- m-HfO2, Ba-Li pair (Ba_Hf–Li_i), charge 0, spin 1/2, about C1 symmetry, nucleus: O with 3 Hf at 2.04 to 2.12 Å, 2.63 Å from the atom with the most spin: DD-PBE0 on HSE06 geometries (remark: this charge is never the stable one) isotropic ¹⁷O hyperfine constant A_iso -7.05 MHz, anisotropic part b of the ¹⁷O hyperfine interaction (A∥ = a_iso + 2b) -4.80 MHz, electric quadrupole interaction constant eQV_zz/h of O-17 -0.69 MHz, net spin within the atom's Voronoi cell 0.026 electrons
- theta-Al2O3 [C2/m, No. 12], Mg-H pair (Mg_Al–H_i), charge +1, spin 1/2, on the Al site with 6 O at a mean 1.93 Å, about C1 symmetry, nucleus: O with 2 Al at 1.83 to 1.98 Å and 1 Mg at 2.11 Å, with the most spin: DFT-HSE06 (remark: HSE06, which gave the structure, may spread the hole too far) isotropic ¹⁷O hyperfine constant A_iso -50.9 MHz, anisotropic part b of the ¹⁷O hyperfine interaction (A∥ = a_iso + 2b) -121 MHz, electric quadrupole interaction constant eQV_zz/h of O-17 -13.7 MHz, EFG asymmetry parameter η 0.30, net spin within the atom's Voronoi cell 0.803 electrons, s-projected spin magnetization within the atom's PAW sphere 0.012 electrons